Calculated properties

| Formula | System | Method | Remark | Result |
|---|---|---|---|---|
| free-standing (101) slab of polar orthorhombic (Pca21) HfO2 with 8 cation layers | polar axis c, with 1 × (O²⁻ added on the positive face and O²⁻ taken off on the negative face) per 36 Å² cell | r2SCAN+rVV10 | not checked against measurements; includes the effect of the field from its faces' net charge | slab energy in excess of the bulk crystal divided by the total area of both surfaces 2.228 J/m2; energy difference E − Em (m: bulk monoclinic P21/c phase) 677.4 meV per cation; total-energy difference from the pristine slab per charge pair introduced at the surfaces (negative = stabilizing) -0.644 eV |
| a free-standing (011) film of 8 cation layers cut from polar orthorhombic (Pca21) ZrO2 | polar axis c, at +3% biaxial strain, with 1 × (OH⁻ added on the positive face and H⁺ added on the negative face) per 40 Å² cell | LDA on r2SCAN+rVV10 geometries | not checked against measurements; includes the effect of the field from its faces' net charge | excess energy per surface area (mean of both faces, relative to the equally strained crystal and free H2O at 0 K) 1.225 J/m²; energy relative to the bulk monoclinic (P21/c) phase without strain and free H2O at 0 K 528.9 meV per cation |
| free-standing (111) slab of polar orthorhombic (Pca21) Hf0.5Zr0.5O2 with 8 cation layers | 4 H2O adsorbed for every 45 Å² of each face, alternately stacked Hf and Zr planes, polar direction parallel to c | PBEsol on r2SCAN+rVV10 geometries | not checked against measurements; includes the effect of the field from its faces' net charge | slab energy in excess of the bulk crystal and free H2O at 0 K, divided by the total area of both surfaces -0.192 J/m2; excess energy over the bulk monoclinic (P21/c) polymorph and free H2O molecules at 0 K 21.3 meV per cation |